[vdW-DF-cx] Sc5S7 in No. 12, substitutional O impurity at the S site (site 4 of 4), site fraction 1/21: N(E) within ~0.4 eV of EF = 0.250 states/eV per atom
[DFT (PBEsol)] ordered InTe0.5Se0.5 in No. 164, sheet, layer count 1: calculated energy band gap = 1.12 eV
[DD-r2SCANH] spinel ZnGa2O4 in No. 227, substitutional Hf impurity at the Zn site, site fraction 1/8: calculated largest gap near EF = 4.192 eV, calculated energy gap between occupied and unoccupied states = 0.000 eV
[TASK] ordered Ga0.2Al0.8P0.2Sb0.8 in No. 44, (100) surface plane, film 8.5 angstroms in thickness: IP = 5.26 eV
[HSE06 hybrid DFT] Pd2InAl, (110) film, about 9 Å thick, with Zn for the outermost Al (remark: doubtful): N(E) within ~0.2 eV of EF = 0.322 states/eV per atom
[r2SCAN+SOC] Ca4Cu in No. 221 (remark: doubtful): N(E) within ~0.4 eV of EF = 0.979 states/eV per atom
[DFT (PBEsol)] CdZn7Te8 in Cm, Cu substituting for Zn (site 6 of 7), 1 in 21: substitution energy E_sub = 1.08 eV
[DFT (PBEsol)] Ta2NbCN2 in No. 8, neutral vacant N site (next to 4 Nb and 2 Ta), supercell of 36 atoms: N(E) within ~0.4 eV of EF = 0.410 states/eV per atom